compound  symmetry  case  lab value  functional  remark  surface energy [J/m2]
(100)-oriented NbAs surface  I41md  thickness t = 5.2 Å  -  DFT (PBE)  -  2.27
(110)-oriented β-tin Si surface  I41/amd  thickness t = 11.8 Å  Si (Fd-3m): surface energy = 1.81 J/m² (single crystal, (110) face, double cantilever beam)  WC  doubtful: it includes the strain energy of another functional's geometry  1.29